Computed values

r²SCAN+rVV10 on rev-vdW-DF2 geometries predicts that an ordered monolayer of the phosphonic acid C6H7O3P (R-PO(OH)2 → RPO3H* + ½ H2, R = phenyl) on adsorbate-free Cu(111) surface (5.21 molecules/nm², 2 per cell) (remark: this kind of calculation missed its lab check; such changes were mostly too negative) has a work function shift relative to the uncoated surface of -1.43 eV.
r²SCAN gives an O atom (neighbours Ga at 1.91 Å (which has 5 O), Ga at 1.93 Å (4 O), Ga at 1.94 Å (3 O); 2.9 Å from the defect) at an O vacancy holding one H (charge 0; as H on metal; the missing O was bonded to 3 Ga; nearest metals Ga at 1.7 Å, Ga at 2.0 Å, Ga at 2.2 Å, Ga at 3.0 Å and Ga at 3.4 Å) in amorphous Ga2O3 (remark: a learned potential made the glass; this form is never the stable one in HSE06) a l = 0 component of the spin population in the atom's PAW augmentation sphere of 0.011 electrons and an on-site p spin magnetisation within the PAW radius of 0.043 electrons.
one-shot HSE06 on r²SCAN+rVV10 orbitals and geometries gives the 5-cation-layer rutile (P42/mnm) TiO2(100) slab in vacuum (clean surface) (remark: not checked against measurements; the k-mesh can miss a band edge) an ionization energy averaged over both surfaces of 8.63 eV.
r²SCAN gives C at the Σ19 (116)[1-10] symmetric tilt grain boundary in bcc Mo (one solute atom per 0.61 nm²) (remark: only its sign was checked against measurements) an effect of solute on work of separation, per solute atom, Rice-Wang (positive = cohesion-enhancing, negative = embrittling), without solute rearrangement to other surface sites of 0.08 eV and a ΔW_sep (solute at its as-cleaved surface site) of 0.02 J/m².
r²SCAN+rVV10 gives iPrOH adsorbed on Ru(0001), with a quarter layer of O in hcp hollows (2×2) (0.99 intact molecules per nm²) a distortion energy of the surface on adsorption of 0.04 eV, an adsorbate deformation energy of 0.06 eV, an interaction energy of the deformed adsorbate and surface of -1.42 eV and an E_ads,nl (nonlocal dispersion part of the adsorption energy) of -0.40 eV.
HSE06 (relaxed in HSE06) gives interstitial H in amorphous In-Ga-Zn oxide (In:Ga:Zn = 3:2:1) (174-atom sample no. 2, Fermi level at the conduction band minimum, against ½H2) (remark: a learned potential made the glass; the activation energy is too high, to judge by measurements) an E_form,min + E_mig (long-range), charge +1 of 0.00 eV.
ωB97M-V//ωB97X-D3(BJ) predicts that the reaction InCl2(NH2)(g) + e⁻ → InCl2⁺(g) + NH2(g) + 2e⁻ (remark: not checked against measurements) has a thermochemical threshold at 0 K of 11.04 eV.
ωB97M-V//ωB97X-D3(BJ) predicts that the gas-phase dissociation GaCl3(NHMe2) → GaCl2(NHMe2) + Cl (remark: not checked against measurements) has a ΔE_diss(0 K) of 4.55 eV.
r²SCAN gives an H atom (neighbours Zn at 1.60 Å (which has 3 O), Zn at 1.86 Å (4 O); nearest O at 2.62 and 2.88 Å) at an O vacancy holding one H (charge -1; as H on metal; the missing O was bonded to 1 Ga and 3 Zn; nearest metals Zn at 1.8 Å, Zn at 1.9 Å, Zn at 2.0 Å, Ga at 3.0 Å and In at 3.3 Å) in amorphous InGaZnO4 (remark: such values missed their lab check, which had only other elements; a learned potential made the glass; it may ionize in a larger cell; metals trap two of the electrons, and in HSE06 such forms are almost never as stable as charge +1) an electric quadrupole coupling constant C_Q of the ²H nucleus of 0.050 MHz and an asymmetry ηQ of the quadrupole coupling tensor of 0.43.
r²SCAN+rVV10 gives a cluster of 6 In atoms on the bare monoclinic HfO2(-111) surface (lowest total energy among the structures sampled, no cluster-surface reaction) (remark: this method missed its lab check; a larger cell may hold a lower, longer shape; the flat form isn't level) an energy released per atom when isolated adatoms aggregate into the cluster (positive if exothermic) of 0.59 eV, an adatom detachment energy (one atom, final state an isolated adatom) of 0.84 eV, a mean adsorption energy per atom relative to free atoms (positive = exothermic) of 2.13 eV, a fragmentation energy into adsorbed clusters of 4 and 2 atoms of 1.29 eV and a fragmentation energy into adsorbed clusters of 3 and 3 atoms of 1.12 eV.
rev-vdW-DF2//r²SCAN+rVV10 predicts that the etch step (*Si)2(*SiCl)SiCl + Br2(g) → (*Si)2SiBrCl + *SiBrCl (Br2 breaking the Si-Si dimer bond) on Cl/Si(100)-(2×1) with Cl-Si-Si-Cl dimers (in-plane cell area of 1.18 nm²) (remark: r2SCAN+rVV10 missed its lab check on barriers; a lower path may exist) has an energy barrier from the adsorbed reactants to the transition state of 0.56 eV, a relative TS energy (separated reactants = 0) of 0.35 eV and an effective barrier (largest energy rise from an earlier to a later state along the pathway) of 0.56 eV.
transition-state theory on r²SCAN+rVV10 gives the reaction Si-O + HBr → Si-Br + H-O of one molecule with one Si-O bond in a-Si2N2O (one representative site, d(Si–O) = 1.63 Å, ∠Si–O–Si = 135°, attacked Si bound to 2 O + 2 N, leaving O to 2 Si) (remark: not checked against measurements; a learned potential made the glass; the highest of 2 saddles; no tunnelling or back reaction) a decadic logarithm of the kinetic prefactor in s⁻¹ with the zero-point vibrational term at 25 °C of 14.0, an intrinsic rate constant at 400 °C with the molecule in place at the bond (log10 of the value in s⁻¹) of 11.2, a log10 of the reaction rate per bond in s⁻¹ at 400 °C, in equilibrium with the gas at 1 bar of -22.2, a decadic logarithm of the kinetic prefactor in s⁻¹ with the zero-point vibrational term at 400 °C of 13.6, an intrinsic rate constant at 900 °C with the molecule in place at the bond (log10 of the value in s⁻¹) of 12.1 and a log10 of the reaction rate per bond in s⁻¹ at 900 °C, in equilibrium with the gas at 1 bar of -10.4.
HSE gives P replacing Si neighboring F replacing O in alpha-quartz silica (charge +1, spin 1/2, about C1 symmetry, nucleus: O with 1 P at 1.53 Å and 1 Si at 1.68 Å, 1.53 Å from the atom with the most spin) (remark: this charge is never the stable one) a ¹⁷O isotropic hyperfine coupling constant of -61.9 MHz, an axial component of the ¹⁷O hyperfine tensor, (A∥ − A_iso)/2 of -19.0 MHz, a ¹⁷O quadrupole coupling constant of -7.17 MHz, an asymmetry of the EFG tensor of 0.17, a Voronoi spin population of the atom of 0.103 electrons and a local s-channel spin population (PAW-sphere projection) of 0.007 electrons.
r²SCAN gives a native N interstitial neighboring Ge replacing Ga in wurtzite gallium nitride (in the q = 0 charge state) a QTAIM charge of a single N atom 3.2 Å away from the defect centre of -1.61 e, a QTAIM charge of a single N atom 3.3 Å away from the defect centre of -1.61 e, a QTAIM charge of a single Ga atom 3.8 Å away from the defect centre of 1.65 e, a QTAIM charge of a single N atom 3.9 Å away from the defect centre of -1.60 e, a mean Bader charge on 2 N atoms at 4.0 Å from the defect centre of -1.62 e and a QTAIM charge of a single N atom 4.4 Å away from the defect centre of -1.62 e.
LAK + defect scattering theory predicts that Ir replacing Ni in cubic nickel monoaluminide (#221) (remark: not checked against measurements) has a specific residual resistivity (dilute limit) of 3.63 μΩ cm per at.%.
HSE gives Mn replacing Si in β-silicon nitride (charge 0, spin 3/2, about Cs symmetry, nucleus: N with 2 Si at 1.75 Å and 1 Mn at 1.80 Å, 1.8 Å from the atom with the most spin) a spin-up minus spin-down p occupation in the atom's PAW sphere of -0.038 electrons.